Calculated properties

According to r2SCAN, RuAlCo (Pmm2) (remark: not the ground state) has a net magnetic moment μ of 0.33 μ_B/atom.

According to r2SCAN, MgNi2O3 (C2/c) (remark: not the ground state) has a net magnetic moment μ of 0.67 μ_B/atom.

According to r2SCAN, Rh5Co (P-3m1) has a net magnetic moment μ of 0.45 μ_B/atom.

At the BEEF-vdW level, Mn3Pd4 (C2/m) (remark: not the ground state) shows a net magnetic moment μ of 1.92 μ_B/atom.

According to HSE06, C6H6Cl6FeO9Ru2 (P-1) has a net magnetic moment μ of 0.13 μ_B/atom.

At the PBEsol level, NaSr2Fe2N3 (C2/c) (under uniaxial strain of -4.5% in the [100] direction) shows a net magnetic moment μ of 0.00 μ_B/atom.

At the r2SCAN level, Ni3In (P63/mmc) (-2.4% uniaxial strain along [0001], other dimensions held) shows a net magnetic moment μ of 0.20 μ_B/atom.

According to LDA, CoPd3 (Cmmm) has a net magnetic moment μ of 0.75 μ_B/atom. In the lab, CoPd3 (phase not stated) shows a saturation moment per atom of 0.85 μB (extrapolated to 0 K and infinite field, magnetic induction).